Calculated properties

optB88-vdW predicts that an Au substitutional on Pd (4-fold site) in Y₂Pd₃AgAl₄ (C222, no. 21) (1 in 9) (remark: doubtful: it includes the strain energy of another functional's geometry) has a substitutional energy of 0.3 eV. vdW-DF3-opt1 gives Ge substituting for Al (site 1 of 4) in Al6As5Sb (Pmm2) (1 in 12) (remark: doubtful: it includes the strain energy of another functional's geometry) a substitutional energy of 1.6 eV.